First-principles data

ordered Zr0.5Ti1.5Ge in Fmm2 by MS-PBEl → density of electronic states g(E) within roughly 0.2 eV on either side of the Fermi level 0.516 states/eV per atom
ReF6 in R-3 by rVV10 → density of electronic states g(E) within roughly 0.2 eV on either side of the Fermi level 1.028 states/eV per atom, spin polarization near the Fermi level 99.94 %, maximum local spin moment 0.543 μ_B
HfTiNi2Si2 in Amm2, +3% biaxial strain in the (001) plane, other dimensions held by DFT-PBEsol → density of electronic states g(E) within roughly 0.2 eV on either side of the Fermi level 0.671 states/eV per atom, strain energy per atom 25.94 meV atom⁻¹, ⟨σ∥⟩ (tension positive) 9.299 GPa
RuNiAg5Al in Pmm2 by DFT (LDA) → density of electronic states g(E) within roughly 0.2 eV on either side of the Fermi level 0.821 states/eV per atom, spin polarization near the Fermi level -14.23 %, maximum local spin moment 0.301 μ_B